Q: What does MEAM (force field) give for NiFe3Mn4 [P4/mmm]?
A: The C44 is 103.8 GPa, the ν_H is 0.338, the longitudinal sound velocity v_l (polycrystalline) is 5.437 km s⁻¹, the transverse acoustic velocity v_T in polycrystalline form is 2.693 km s⁻¹ and the Debye characteristic temperature from elastic data is 393.8 K.

Q: What does MACE-MPA-0 (machine-learned potential) give for ZnAgCu2 [P4/mmm]?
A: The C44 is 70.73 GPa and the ν_H is 0.390.

Q: What does HSE06 hybrid DFT give for ordered Ba0.5Sr0.5CdZn [P-3m1]?
A: The C44 is 10.08 GPa, the ν_H is 0.303, the longitudinal sound velocity v_l (polycrystalline) is 2.966 km s⁻¹, the transverse acoustic velocity v_T in polycrystalline form is 1.576 km s⁻¹ and the Debye characteristic temperature from elastic data is 168.4 K.

Q: What does DFT (PBEsol) give for InAuTi [F-43m]?
A: The C44 is 56.47 GPa, the ν_H is 0.329, the longitudinal sound velocity v_l (polycrystalline) is 4.302 km s⁻¹, the transverse acoustic velocity v_T in polycrystalline form is 2.173 km s⁻¹ and the Debye characteristic temperature from elastic data is 265.6 K.

Task: estimate the BEEF-vdW result for GaRhIrSc [F-43m].
Answer: C44 89.53 GPa, ν_H 0.315, longitudinal sound velocity v_l (polycrystalline) 4.921 km s⁻¹, transverse acoustic velocity v_T in polycrystalline form 2.558 km s⁻¹ and Debye characteristic temperature from elastic data 342.6 K

Q: What does SevenNet-l3i5 (machine-learned potential) give for ordered RbNa0.5Li0.5Te [P-4m2]?
A: The C44 is 7.48 GPa, the ν_H is 0.286, the longitudinal sound velocity v_l (polycrystalline) is 2.693 km s⁻¹, the transverse acoustic velocity v_T in polycrystalline form is 1.473 km s⁻¹ and the Debye characteristic temperature from elastic data is 148.1 K.

Q: What does MACE-MPA-0 (machine-learned potential) give for Mg2SrSb2O8 [R-3]?
A: The C44 is 19.18 GPa, the ν_H is 0.253, the longitudinal sound velocity v_l (polycrystalline) is 3.954 km s⁻¹, the transverse acoustic velocity v_T in polycrystalline form is 2.274 km s⁻¹ and the Debye characteristic temperature from elastic data is 311.8 K.

Task: estimate the HSE06 hybrid DFT result for AuZrGe2 [P4/nmm].
Answer: C44 64.02 GPa, ν_H 0.291, longitudinal sound velocity v_l (polycrystalline) 4.572 km s⁻¹, transverse acoustic velocity v_T in polycrystalline form 2.481 km s⁻¹ and Debye characteristic temperature from elastic data 314.3 K

Task: estimate the PET-OMat-S (machine-learned potential) result for BaCaMg [I4mm].
Answer: C44 12.73 GPa, ν_H 0.249, longitudinal sound velocity v_l (polycrystalline) 3.138 km s⁻¹, transverse acoustic velocity v_T in polycrystalline form 1.813 km s⁻¹ and Debye characteristic temperature from elastic data 172.7 K

Q: What does PET-OMat-S (machine-learned potential) give for Y2HfNbSi2 [P-4m2]?
A: The C44 is 51.84 GPa and the ν_H is 0.317.

Task: estimate the PET-OMat-S (machine-learned potential) result for CsRb3Se2 [P-4m2].
Answer: C44 4.39 GPa, ν_H 0.312, longitudinal sound velocity v_l (polycrystalline) 2.535 km s⁻¹, transverse acoustic velocity v_T in polycrystalline form 1.324 km s⁻¹ and Debye characteristic temperature from elastic data 122.7 K

Q: What does PET-OMat-S (machine-learned potential) give for ordered In0.6Al0.4P0.6Sb0.4 [R3m]?
A: The C44 is 24.35 GPa, the ν_H is 0.279, the empirically estimated Vickers hardness is 4.050 GPa, the longitudinal sound velocity v_l (polycrystalline) is 4.466 km s⁻¹, the transverse acoustic velocity v_T in polycrystalline form is 2.472 km s⁻¹ and the Debye characteristic temperature from elastic data is 270.6 K.

Task: estimate the SevenNet-0 (machine-learned potential) result for Ti2ZnAl [P4/mmm].
Answer: C44 38.40 GPa, ν_H 0.403, longitudinal sound velocity v_l (polycrystalline) 5.731 km s⁻¹, transverse acoustic velocity v_T in polycrystalline form 2.306 km s⁻¹ and Debye characteristic temperature from elastic data 311.0 K

Q: What does PET-OMat-S (machine-learned potential) give for ordered ZnS0.25Te0.75 [P3m1]?
A: The C44 is 18.44 GPa, the ν_H is 0.294, the longitudinal sound velocity v_l (polycrystalline) is 3.801 km s⁻¹, the transverse acoustic velocity v_T in polycrystalline form is 2.052 km s⁻¹ and the Debye characteristic temperature from elastic data is 226.8 K.

Task: estimate the PET-MAD-S 1.6 (machine-learned potential) result for InGa4AlSb6 [P3m1].
Answer: C44 21.89 GPa, ν_H 0.259, empirically estimated Vickers hardness 4.157 GPa, longitudinal sound velocity v_l (polycrystalline) 3.991 km s⁻¹, transverse acoustic velocity v_T in polycrystalline form 2.277 km s⁻¹ and Debye characteristic temperature from elastic data 242.4 K

Q: What does PET-OMat-S (machine-learned potential) give for BaPtWO6 [P312]?
A: The C44 is 30.57 GPa, the ν_H is 0.331, the longitudinal sound velocity v_l (polycrystalline) is 4.319 km s⁻¹, the transverse acoustic velocity v_T in polycrystalline form is 2.171 km s⁻¹ and the Debye characteristic temperature from elastic data is 287.5 K.

Task: estimate the DFT-LDA result for RbIBr2 [P63/mmc].
Answer: C44 -1.15 GPa

Task: estimate the SevenNet-0 (machine-learned potential) result for PtCsRbF6 [P312].
Answer: C44 5.05 GPa, ν_H 0.348, longitudinal sound velocity v_l (polycrystalline) 2.344 km s⁻¹, transverse acoustic velocity v_T in polycrystalline form 1.132 km s⁻¹ and Debye characteristic temperature from elastic data 132.5 K

Task: estimate the PET-OMat-S (machine-learned potential) result for Ni2ScP2 [P-3m1].
Answer: C44 52.90 GPa, ν_H 0.324, longitudinal sound velocity v_l (polycrystalline) 6.291 km s⁻¹, transverse acoustic velocity v_T in polycrystalline form 3.213 km s⁻¹ and Debye characteristic temperature from elastic data 439.7 K

Q: What does DFT-LDA give for B2 MgY [Pm-3m]?
A: The C44 is 41.94 GPa and the ν_H is 0.293.
Experiment gives it a C44 of 39 GPa.

Task: estimate the PET-OMat-S (machine-learned potential) result for Co2RuV [P4/mmm].
Answer: C44 184.6 GPa, ν_H 0.257, longitudinal sound velocity v_l (polycrystalline) 6.636 km s⁻¹, transverse acoustic velocity v_T in polycrystalline form 3.796 km s⁻¹ and Debye characteristic temperature from elastic data 551.4 K

Task: estimate the PET-OMAD-S (machine-learned potential) result for SnZr2Ba3O9 [P-3m1].
Answer: C44 95.88 GPa, ν_H 0.252, longitudinal sound velocity v_l (polycrystalline) 6.436 km s⁻¹, transverse acoustic velocity v_T in polycrystalline form 3.709 km s⁻¹ and Debye characteristic temperature from elastic data 503.8 K

Q: What does PET-OMAD-S (machine-learned potential) give for BiCuAg [I4mm]?
A: The C44 is 16.92 GPa, the ν_H is 0.416, the longitudinal sound velocity v_l (polycrystalline) is 3.073 km s⁻¹, the transverse acoustic velocity v_T in polycrystalline form is 1.167 km s⁻¹ and the Debye characteristic temperature from elastic data is 147.3 K.

Task: estimate the PET-OMat-S (machine-learned potential) result for Ti2Fe3P2 [R3m].
Answer: C44 110.6 GPa, ν_H 0.274, longitudinal sound velocity v_l (polycrystalline) 7.409 km s⁻¹, transverse acoustic velocity v_T in polycrystalline form 4.132 km s⁻¹ and Debye characteristic temperature from elastic data 595.9 K

Q: What does PET-OMat-S (machine-learned potential) give for TaRhPt [P63/mmc]?
A: The C44 is 43.20 GPa, the ν_H is 0.382, the longitudinal sound velocity v_l (polycrystalline) is 4.438 km s⁻¹, the transverse acoustic velocity v_T in polycrystalline form is 1.938 km s⁻¹ and the Debye characteristic temperature from elastic data is 258.4 K.

Task: estimate the PET-OMAD-S (machine-learned potential) result for Al2Ru4NbTi [P4/mmm].
Answer: C44 105.0 GPa, ν_H 0.278, longitudinal sound velocity v_l (polycrystalline) 6.399 km s⁻¹, transverse acoustic velocity v_T in polycrystalline form 3.546 km s⁻¹ and Debye characteristic temperature from elastic data 488.1 K

Q: What does Stillinger-Weber (force field) give for ordered CdS0.25Se0.5Te0.25 [R3m]?
A: The C44 is 27.06 GPa, the ν_H is 0.265, the longitudinal sound velocity v_l (polycrystalline) is 3.977 km s⁻¹, the transverse acoustic velocity v_T in polycrystalline form is 2.249 km s⁻¹ and the Debye characteristic temperature from elastic data is 244.1 K.

Q: What does PET-MAD-S 1.6 (machine-learned potential) give for MgNa2SbH [P4/mmm]?
A: The C44 is 35.66 GPa, the ν_H is 0.165, the longitudinal sound velocity v_l (polycrystalline) is 4.576 km s⁻¹, the transverse acoustic velocity v_T in polycrystalline form is 2.900 km s⁻¹ and the Debye characteristic temperature from elastic data is 355.4 K.

Q: What does PET-MAD-S 1.6 (machine-learned potential) give for InFrTe2 [P63/mmc]?
A: The C44 is 14.46 GPa, the ν_H is 0.305, the longitudinal sound velocity v_l (polycrystalline) is 2.669 km s⁻¹, the transverse acoustic velocity v_T in polycrystalline form is 1.414 km s⁻¹ and the Debye characteristic temperature from elastic data is 139.6 K.

Task: estimate the PET-OMAD-S (machine-learned potential) result for CdCaTe2 [P4/mmm].
Answer: C44 13.91 GPa, ν_H 0.286, longitudinal sound velocity v_l (polycrystalline) 3.553 km s⁻¹, transverse acoustic velocity v_T in polycrystalline form 1.945 km s⁻¹ and Debye characteristic temperature from elastic data 209.6 K

Q: What does PET-MAD-S 1.6 (machine-learned potential) give for AgRbSe [P63/mmc]?
A: The C44 is 14.03 GPa, the ν_H is 0.263, the longitudinal sound velocity v_l (polycrystalline) is 3.292 km s⁻¹, the transverse acoustic velocity v_T in polycrystalline form is 1.867 km s⁻¹ and the Debye characteristic temperature from elastic data is 199.4 K.

Q: What does MACE-MPA-0+D3(BJ) (machine-learned potential) give for AuK5O2Se [P4/mmm]?
A: The C44 is 7.14 GPa, the ν_H is 0.303, the longitudinal sound velocity v_l (polycrystalline) is 3.563 km s⁻¹, the transverse acoustic velocity v_T in polycrystalline form is 1.893 km s⁻¹ and the Debye characteristic temperature from elastic data is 208.5 K.